- monoclinic HfO2 in P21/c, Mg on Hf's site next to S on O's site, charge +2, on the O site with 3 Hf at 2.04 to 2.14 Å: r2SCAN (remark: such values missed their lab check) O 1s binding energy shift relative to defect-free bulk in the initial-state approximation (single atom 5.1 Å from the defect centre) 0.58 eV, O 1s binding energy shift relative to defect-free bulk in the initial-state approximation (single atom 5.5 Å from the defect centre) 0.76 eV